Calculated properties

We ran LAK on r2SCAN geometries on an In atom (bonded to 5 O; 3.63 Å from the defect) at an O vacancy holding one H (charge -1; as H on metal; the missing O was bonded to 4 In; nearest metals In at 2.0 Å, In at 2.0 Å, In at 2.5 Å, In at 2.5 Å and Zn at 3.4 Å) in In-Ga-Zn oxide (amorphous, 10:1:1 metal atomic ratio) (remark: such values missed their lab check, which had only other elements; a learned potential made the glass; it may ionize in a larger cell; metals trap two of the electrons, and in HSE06 such forms are almost never as stable as charge +1) and found that its ¹¹⁵In NMR quadrupolar coupling parameter C_Q is 101 MHz. We ran r²SCAN on an In atom (bonded to 5 O at 2.07 to 2.32 Å) in amorphous indium zinc oxide with an atomic In:Zn ratio of 1:5 (quenched structure 4, no defects) (remark: such values missed their lab check, which had only other elements; a learned potential made the glass) and found that its ¹¹⁵In NMR quadrupolar coupling parameter C_Q is -276 MHz and its asymmetry parameter of the nuclear quadrupole interaction is 0.34. When an In atom (bonded to 5 O at 2.07 to 2.26 Å) in In-Ga-Zn oxide (amorphous, 4:1:1 metal atomic ratio) (quenched structure 7, no defects) is calculated with r²SCAN (remark: such values missed their lab check, which had only other elements; a learned potential made the glass), the ¹¹⁵In NMR quadrupolar coupling parameter C_Q is -138 MHz and the asymmetry parameter of the nuclear quadrupole interaction is 0.25. When an In atom (bonded to 5 O; 2.68 Å from the defect) at an O vacancy holding two H (charge 0; as one H on metal and a hydroxyl; the missing O was bonded to 3 In; nearest metals In at 2.0 Å, In at 2.2 Å, In at 2.3 Å, Zn at 3.0 Å and In at 3.2 Å) in InGaZnO4 in the amorphous phase is calculated with LAK on r2SCAN geometries (remark: such values missed their lab check, which had only other elements; a learned potential made the glass; includes a lasting rearrangement of the glass), the ¹¹⁵In NMR quadrupolar coupling parameter C_Q is 404 MHz. We ran HSE06 on r2SCAN geometries on an In atom (bonded to 4 O and 1 H; to 5 O without the defect; 2.17 Å from the defect) at an O vacancy holding two H (charge +2; as one H on metal and a hydroxyl; the missing O was bonded to 1 In, 1 Ga and 1 Zn; nearest metals Ga at 1.7 Å, In at 2.3 Å, Zn at 2.4 Å, In at 3.3 Å and Zn at 3.4 Å) in In-Ga-Zn oxide (amorphous, 2:1:2 metal atomic ratio) (remark: such values missed their lab check, which had only other elements; a learned potential made the glass) and found that its ¹¹⁵In NMR quadrupolar coupling parameter C_Q is -280 MHz. When an In atom (bonded to 6 O; to 5 O without the defect; 3.92 Å from the defect) at an O vacancy (charge +2; the missing O was bonded to 2 In and 1 Ga; nearest metals Ga at 2.0 Å, In at 2.3 Å, In at 2.5 Å, Ga at 2.7 Å and In at 3.0 Å) in amorphous indium gallium oxide with an atomic In:Ga ratio of 2:1 is calculated with LAK on r2SCAN geometries (remark: such values missed their lab check, which had only other elements; a learned potential made the glass), the ¹¹⁵In NMR quadrupolar coupling parameter C_Q is -175 MHz. We ran r²SCAN on an In atom (bonded to 6 O; 3.06 Å from the defect) at interstitial H (charge +1; as a hydroxyl; nearest metals Zn at 2.5 Å, In at 2.6 Å, In at 2.7 Å, In at 3.1 Å and Zn at 3.1 Å) in amorphous indium zinc oxide with an atomic In:Zn ratio of 2:1 (remark: such values missed their lab check, which had only other elements; a learned potential made the glass; includes a lasting rearrangement of the glass) and found that its ¹¹⁵In NMR quadrupolar coupling parameter C_Q is -246 MHz and its asymmetry parameter of the nuclear quadrupole interaction is 0.63. When an In atom (bonded to 5 O; 3.60 Å from the defect) at an O vacancy holding one H (charge +1; as H on metal; the missing O was bonded to 3 Ga; nearest metals Ga at 1.7 Å, Ga at 1.9 Å, Ga at 2.2 Å, In at 3.2 Å and Ga at 3.7 Å) in amorphous indium gallium oxide with an atomic In:Ga ratio of 1:2 is calculated with r²SCAN (remark: such values missed their lab check, which had only other elements; a learned potential made the glass; includes a lasting rearrangement of the glass), the ¹¹⁵In NMR quadrupolar coupling parameter C_Q is 304 MHz and the asymmetry parameter of the nuclear quadrupole interaction is 0.80. We ran HSE06 on r2SCAN geometries on an In atom (bonded to 6 O; 2.93 Å from the defect) at interstitial H (charge -1; as a hydroxyl; nearest metals Ga at 2.4 Å, Ga at 2.5 Å, In at 2.6 Å, In at 2.9 Å and Ga at 3.3 Å) in amorphous In-Ga-Zn oxide (In:Ga:Zn = 3:2:1) (remark: such values missed their lab check, which had only other elements; a learned potential made the glass; metals trap two of the electrons, and in HSE06 such forms are almost never as stable as charge +1) and found that its ¹¹⁵In NMR quadrupolar coupling parameter C_Q is 141 MHz. When an In atom (with a share of the trapped electrons; neighbours O at 2.21, 2.25, 2.25 and 2.35 Å; nearest metal In at 2.86 Å; 1.75 Å from the defect) at an O vacancy (charge 0; the missing O was bonded to 2 In and 1 Zn; nearest metals In at 1.8 Å, Zn at 2.0 Å, In at 2.1 Å, In at 3.5 Å and Ga at 3.5 Å) in In-Ga-Zn oxide (amorphous, 4:2:3 metal atomic ratio) is calculated with HSE06 on r2SCAN geometries (remark: such values missed their lab check, which had only other elements; a learned potential made the glass; the sign means little, as η is near 1), the ¹¹⁵In NMR quadrupolar coupling parameter C_Q is -210 MHz and the asymmetry parameter of the nuclear quadrupole interaction is 0.95. When an In atom (bonded to 6 O at 2.12 to 2.36 Å) in amorphous indium gallium oxide with an atomic In:Ga ratio of 3:1 (quenched structure 5, no defects) is calculated with HSE06 on r2SCAN geometries (remark: such values missed their lab check, which had only other elements; a learned potential made the glass), the ¹¹⁵In NMR quadrupolar coupling parameter C_Q is -163 MHz. We ran r²SCAN on an In atom (bonded to 6 O at 2.13 to 2.32 Å) in amorphous In-Zn oxide (In:Zn = 1:2) (defect-free, quenched sample 7) (remark: such values missed their lab check, which had only other elements; a learned potential made the glass) and found that its ¹¹⁵In NMR quadrupolar coupling parameter C_Q is -155 MHz and its asymmetry parameter of the nuclear quadrupole interaction is 0.37. We ran LAK on r2SCAN geometries on an In atom (bonded to 6 O; 3.46 Å from the defect) at interstitial H (charge +1; as a hydroxyl; nearest metals Ga at 2.4 Å, Ga at 2.5 Å, Zn at 2.6 Å, Zn at 2.7 Å and Ga at 2.9 Å) in In-Ga-Zn oxide (amorphous, 1:3:6 metal atomic ratio) (remark: such values missed their lab check, which had only other elements; a learned potential made the glass) and found that its ¹¹⁵In NMR quadrupolar coupling parameter C_Q is 220 MHz. We ran r²SCAN on an In atom (bonded to 5 O; to 6 O without the defect; 2.39 Å from the defect) at an O vacancy (charge 0; the missing O was bonded to 2 In and 2 Zn; nearest metals In at 1.7 Å, Zn at 1.7 Å, In at 2.4 Å, Zn at 2.7 Å and Zn at 3.1 Å) in In-Ga-Zn oxide (amorphous, 5:1:6 metal atomic ratio) (remark: such values missed their lab check, which had only other elements; a learned potential made the glass; the sign means little, as η is near 1) and found that its ¹¹⁵In NMR quadrupolar coupling parameter C_Q is -181 MHz and its asymmetry parameter of the nuclear quadrupole interaction is 1. When an In atom (bonded to 7 O; to 6 O without the defect; 3.15 Å from the defect) at an O vacancy with one H 3.0 Å away (charge +1; as H on metal; the missing O was bonded to 2 In and 2 Ga; the metals nearest to the vacant site are In at 2.2 Å, Ga at 2.4 Å, Ga at 2.4 Å, In at 2.8 Å and Ga at 3.4 Å) in amorphous indium gallium oxide with an atomic In:Ga ratio of 1:1 is calculated with LAK on r2SCAN geometries (remark: such values missed their lab check, which had only other elements; a learned potential made the glass), the ¹¹⁵In NMR quadrupolar coupling parameter C_Q is -227 MHz. We ran LAK on r2SCAN geometries on an In atom (with a share of the trapped electrons; neighbours O at 2.13, 2.19, 2.21 and 2.24 Å; nearest metal In at 2.80 Å; 3.03 Å from the defect) at interstitial H (charge -1; as a hydroxyl; nearest metals Zn at 2.3 Å, In at 2.4 Å, In at 2.5 Å, In at 3.0 Å and In at 3.2 Å) in amorphous In-Ga-Zn oxide (In:Ga:Zn = 3:1:1) (remark: such values missed their lab check, which had only other elements; a learned potential made the glass; it may ionize in a larger cell; metals trap two of the electrons, and in HSE06 such forms are almost never as stable as charge +1) and found that its ¹¹⁵In NMR quadrupolar coupling parameter C_Q is 281 MHz and its asymmetry parameter of the nuclear quadrupole interaction is 0.21. We ran LAK on r2SCAN geometries on an In atom (bonded to 6 O; 3.84 Å from the defect) at interstitial H (charge -1; as H on metal; nearest metals Zn at 1.6 Å, In at 1.9 Å, Zn at 2.2 Å, In at 3.2 Å and In at 3.2 Å) in amorphous indium zinc oxide with an atomic In:Zn ratio of 1:1 (remark: such values missed their lab check, which had only other elements; a learned potential made the glass; usually not the lowest form at this charge) and found that its ¹¹⁵In NMR quadrupolar coupling parameter C_Q is 79 MHz. When an In atom (with a share of the trapped electrons; neighbours O at 2.09, 2.27, 2.30, 2.46 and 2.50 Å; nearest metal In at 2.85 Å; 2.3 Å from the defect) at an O vacancy (charge 0; the missing O was bonded to 3 In and 1 Ga; nearest metals In at 1.7 Å, In at 2.3 Å, Ga at 2.5 Å, Ga at 2.8 Å and In at 2.8 Å) in In-Ga-Zn oxide (amorphous, 2:3:1 metal atomic ratio) is calculated with LAK on r2SCAN geometries (remark: such values missed their lab check, which had only other elements; a learned potential made the glass), the ¹¹⁵In NMR quadrupolar coupling parameter C_Q is -241 MHz and the asymmetry parameter of the nuclear quadrupole interaction is 0.75. We ran r²SCAN on an In atom (with a share of the trapped electrons; neighbours O at 2.15, 2.17, 2.25 and 2.30 Å; nearest metal Ga at 2.76 Å; 2.13 Å from the defect) at an O vacancy with one H 3.9 Å away (charge -1; as H on metal; the missing O was bonded to 2 Ga and 1 Zn; the metals nearest to the vacant site are Ga at 1.3 Å, Ga at 2.1 Å, In at 2.1 Å, Ga at 3.3 Å and Ga at 3.4 Å) in In-Ga-Zn oxide (amorphous, 1:2:1 metal atomic ratio) (remark: such values missed their lab check, which had only other elements; a learned potential made the glass; metals trap two of the electrons, and in HSE06 such forms are almost never as stable as charge +1) and found that its ¹¹⁵In NMR quadrupolar coupling parameter C_Q is 389 MHz and its asymmetry parameter of the nuclear quadrupole interaction is 0.80. When an In atom (with a share of the trapped electrons; neighbours O at 2.05, 2.20, 2.39 and 2.41 Å; nearest metal In at 2.88 Å; 1.31 Å from the defect) at an O vacancy (charge 0; the missing O was bonded to 2 In and 2 Zn; nearest metals In at 1.3 Å, Zn at 2.1 Å, In at 2.4 Å, Zn at 3.1 Å and Zn at 3.1 Å) in In-Ga-Zn oxide (amorphous, 2:1:3 metal atomic ratio) is calculated with HSE06 on r2SCAN geometries (remark: such values missed their lab check, which had only other elements; a learned potential made the glass; the sign means little, as η is near 1), the ¹¹⁵In NMR quadrupolar coupling parameter C_Q is -304 MHz and the asymmetry parameter of the nuclear quadrupole interaction is 0.93. We ran HSE06 on r2SCAN geometries on an In atom (bonded to 5 O; to 4 O without the defect; 2.67 Å from the defect) at interstitial H (charge -1; as a hydroxyl; nearest metals Ga at 2.5 Å, In at 2.7 Å, In at 2.8 Å, In at 3.2 Å and Ga at 3.2 Å) in amorphous In-Ga-Zn oxide (In:Ga:Zn = 1:4:1) (remark: such values missed their lab check, which had only other elements; a learned potential made the glass; metals trap two of the electrons, and in HSE06 such forms are almost never as stable as charge +1; the sign means little, as η is near 1) and found that its ¹¹⁵In NMR quadrupolar coupling parameter C_Q is -153 MHz. We ran HSE06 on r2SCAN geometries on an In atom (bonded to 6 O; 3.92 Å from the defect) at an O vacancy holding one H (charge +1; as H on metal; the missing O was bonded to 1 In and 2 Zn; nearest metals Zn at 1.9 Å, Zn at 2.0 Å, In at 2.1 Å, In at 3.3 Å and Ga at 3.4 Å) in In-Ga-Zn oxide (amorphous, 3:1:2 metal atomic ratio) (remark: such values missed their lab check, which had only other elements; a learned potential made the glass) and found that its ¹¹⁵In NMR quadrupolar coupling parameter C_Q is 295 MHz. We ran HSE06 on r2SCAN geometries on an In atom (bonded to 6 O at 2.13 to 2.39 Å) in In-Ga-Zn oxide (amorphous, 1:1:2 metal atomic ratio) (quenched structure 8, no defects) (remark: such values missed their lab check, which had only other elements; a learned potential made the glass) and found that its ¹¹⁵In NMR quadrupolar coupling parameter C_Q is 135 MHz. We ran r²SCAN on an In atom (bonded to 6 O; 3.64 Å from the defect) at an O vacancy holding one H (charge -1; as H on metal; the missing O was bonded to 3 In; nearest metals In at 1.7 Å, In at 1.9 Å, In at 2.3 Å, Zn at 3.0 Å and In at 3.8 Å) in amorphous indium zinc oxide with an atomic In:Zn ratio of 5:1 (remark: such values missed their lab check, which had only other elements; a learned potential made the glass; it may ionize in a larger cell; metals trap two of the electrons, and in HSE06 such forms are almost never as stable as charge +1) and found that its ¹¹⁵In NMR quadrupolar coupling parameter C_Q is 125 MHz and its asymmetry parameter of the nuclear quadrupole interaction is 0.78.